{"formula": "As2Se3", "case": "sheet, on the lattice of Sb2Se3", "xc": "rSCAN", "electron affinity χ [eV]": 5.28}
{"formula": "Cl1 In1 O1", "case": "two-dimensional (2D) nanosheet", "xc": "r2SCAN meta-GGA", "electron affinity χ [eV]": 4.72}
{"formula": "Mo1 S2", "case": "two-dimensional (2D) nanosheet, under an in-plane biaxial strain of +1%", "xc": "LAK", "electron affinity χ [eV]": 4.36}
{"formula": "ordered MoS0.5Se1.5", "case": "two-dimensional (2D) nanosheet", "xc": "r2SCAN meta-GGA", "remark": "doubtful", "electron affinity χ [eV]": 3.99}
{"formula": "Ge1 Sb2 Se4", "case": "two-dimensional (2D) nanosheet", "xc": "r2SCAN meta-GGA", "remark": "doubtful", "electron affinity χ [eV]": 5.53}
{"formula": "WS2", "case": "sheet, +1.6% uniaxial strain in its plane, at right angles to a shortest lattice vector", "xc": "DFT (PBEsol)", "electron affinity χ [eV]": 3.91}
{"formula": "Bi2 Ge1 Te4", "case": "two-dimensional (2D) nanosheet, +1.6% in-plane uniaxial strain perpendicular to the shortest lattice vector, other dimensions fixed", "xc": "DFT (PBE)", "electron affinity χ [eV]": 4.36}
{"formula": "Bi1 Sb1 Se2 Te1", "case": "two-dimensional (2D) nanosheet, under an in-plane biaxial strain of +2.25%", "xc": "rSCAN", "electron affinity χ [eV]": 4.98}
{"formula": "Cr1 Mo1 O6", "case": "two-dimensional (2D) nanosheet, under an in-plane biaxial strain of +1%", "xc": "rSCAN", "remark": "doubtful", "electron affinity χ [eV]": 7.73}
{"formula": "Hf1 Pt1 S4", "case": "two-dimensional (2D) nanosheet", "xc": "HSE03", "electron affinity χ [eV]": 4.92}
{"formula": "In1 S1", "case": "two-dimensional (2D) nanosheet, at the lattice parameters of InSe", "xc": "PBE+D3(BJ)", "electron affinity χ [eV]": 5.17}
{"formula": "ordered W0.5Mo0.5S2", "case": "two-dimensional (2D) nanosheet, under an in-plane biaxial strain of +0.5%", "xc": "DFT (PBEsol)", "electron affinity χ [eV]": 4.24}
{"formula": "ordered GaSe0.75S0.25", "case": "two-dimensional (2D) nanosheet, under an in-plane biaxial strain of -0.5%", "xc": "SCAN", "electron affinity χ [eV]": 3.55}
{"formula": "Bi1 Cl4 Na1", "case": "two-dimensional (2D) nanosheet, under an in-plane biaxial strain of +1%", "xc": "DFT-LDA", "electron affinity χ [eV]": 5.05}
{"formula": "Hf2 S6 Zr1", "case": "two-dimensional (2D) nanosheet, under an in-plane biaxial strain of +1%", "xc": "DFT (PBE)", "electron affinity χ [eV]": 5.15}
{"formula": "Al1 Cd1 In1 Se4", "case": "two-dimensional (2D) nanosheet, at the lattice parameters of CdInAlS4", "xc": "TPSS", "remark": "doubtful", "electron affinity χ [eV]": 3.91}
{"formula": "VReS4", "case": "sheet, +1% biaxial strain in its plane", "xc": "AM05", "electron affinity χ [eV]": 4.56}
{"formula": "InTe", "case": "sheet, on the lattice of InSe", "xc": "HSE06@PBE", "electron affinity χ [eV]": 3.52}
{"formula": "Bi1 In1 Sb4 Te9", "case": "two-dimensional (2D) nanosheet, under an in-plane biaxial strain of +1.6%", "xc": "HSE06@PBE", "remark": "doubtful", "electron affinity χ [eV]": 4.44}
{"formula": "I2 Mg1", "case": "two-dimensional (2D) nanosheet, uniaxial strain of +1.6% in the sheet plane, transverse to the shortest primitive vector", "xc": "PBE+D3(BJ)", "electron affinity χ [eV]": 2.75}
{"formula": "S1 Sb2 Te2", "case": "two-dimensional (2D) nanosheet, under an in-plane biaxial strain of +2.25%", "xc": "PBE+D3", "remark": "doubtful: the k-points may have missed a band edge, or a crossing of bands", "electron affinity χ [eV]": 5.61}
{"formula": "Pb1 S1", "case": "two-dimensional (2D) nanosheet", "xc": "HSE06@PBE", "electron affinity χ [eV]": 2.59}
{"formula": "Sb2SeTe2", "case": "sheet, +1.6% biaxial strain in its plane", "xc": "DFT-LDA", "remark": "doubtful", "electron affinity χ [eV]": 4.55}
{"formula": "Mg1 O2 Sn1", "case": "two-dimensional (2D) nanosheet, under an in-plane biaxial strain of -1%", "xc": "HSE06@PBE", "electron affinity χ [eV]": 2.80}
{"formula": "HfZrSe4", "case": "sheet, -2.4% uniaxial strain in its plane, at right angles to a shortest lattice vector", "xc": "HSEsol", "electron affinity χ [eV]": 5.07}
{"formula": "PbO", "case": "sheet, on the lattice of SnO", "xc": "DFT (PBEsol)", "remark": "doubtful: it relaxed to a cell whose proportions differ from the given one's by over 8%", "electron affinity χ [eV]": 2.64}
{"formula": "Nb1 Re1 S4", "case": "two-dimensional (2D) nanosheet", "xc": "r2SCAN meta-GGA", "electron affinity χ [eV]": 4.60}
{"formula": "Br1 Cd1 I1", "case": "two-dimensional (2D) nanosheet, under an in-plane biaxial strain of -0.8%", "xc": "r2SCAN meta-GGA", "remark": "doubtful", "electron affinity χ [eV]": 3.71}
{"formula": "Mg1 O2 Pb1", "case": "two-dimensional (2D) nanosheet", "xc": "rSCAN", "remark": "doubtful", "electron affinity χ [eV]": 1.48}
{"formula": "In1 Se1", "case": "two-dimensional (2D) nanosheet", "xc": "PBE+D3(BJ)", "electron affinity χ [eV]": 4.37}
{"formula": "GeO", "case": "sheet", "xc": "r2SCAN meta-GGA", "electron affinity χ [eV]": 2.89}
{"formula": "Mg4I5Br3", "case": "sheet, +1.5% biaxial strain in its plane", "xc": "DFT (PBE)", "electron affinity χ [eV]": 2.87}